According to DFT (r2SCAN), Ni4Cu4Zn [I4/mmm, #139] has a heat of formation of 0.0 eV atom⁻¹.
At the B3LYP level, Pb7HgTi8O24 [P4mm] shows a heat of formation of -2.5 eV atom⁻¹.
At the r2SCAN+rVV10 level, AgIn2SbTe2 [Cm, #8] (no spin) shows a heat of formation of -0.3 eV atom⁻¹.
According to DFT (r2SCAN), Ti3Si2 [P4/mbm] has a heat of formation of -0.8 eV atom⁻¹.